{"formula": "reaction Ir(CH2CHCHCH2)(Cp)* + O* → Ir(CH2CHCHCH2)* + cyclo[CH(O)CHCHCHCH]* on Ir(211) precovered with 7.7 O per nm²", "case": "1.82 nm² cell", "xc": "rev-vdW-DF2", "remark": "this method missed its lab check on clean surfaces' barriers; the path's real top is probably higher; only an estimate, as no saddle converged", "activation barrier from the separately adsorbed reactants [eV]": 3.02}
{"formula": "the reaction Rh(MeCp)* + H* → Rh* + MeCpH* on Rh(100)", "case": "MeCpH: 1-methylcyclopentadiene", "xc": "RPBE//rev-vdW-DF2", "remark": "a ligand is bound by another atom than usual; an adsorbate's ring lies on the surface, and has nearly left its metal; the saddle is only one stage's, and another may be higher; the barrier may be far too high, as the path may not begin at the reactant's lowest pose; DFT didn't follow the whole path", "activation barrier from the separately adsorbed reactants [eV]": 1.29}
{"formula": "reaction Ru(acac)2(CO)2* + H* → Ru(acac)(CO)2* + Hacac* on Ru(10-15) precovered with 8.9 H per nm²", "case": "1.69 nm² cell, Hacac: acetylacetone (enol), acac: acetylacetonate", "xc": "rev-vdW-DF2", "remark": "this method missed its lab check on clean surfaces' barriers; DFT didn't follow the whole path", "activation barrier from the separately adsorbed reactants [eV]": 1.17}
{"formula": "reaction Mo(CH2CHCH2)Cp(CO)2* + O* → MoCp(CO)2* + CH2CH(CH2)O* on Mo(110) precovered with 4.6 O per nm²", "case": "1.75 nm² cell", "xc": "RPBE//rev-vdW-DF2", "remark": "only an estimate, as no saddle converged", "activation barrier from the separately adsorbed reactants [eV]": 1.75}
{"formula": "reaction Al(C2H5)* + H* → Al* + C2H6* on Al-terminated D023-ZrAl3(110)", "xc": "RPBE//rev-vdW-DF2", "activation barrier from the separately adsorbed reactants [eV]": 1.84}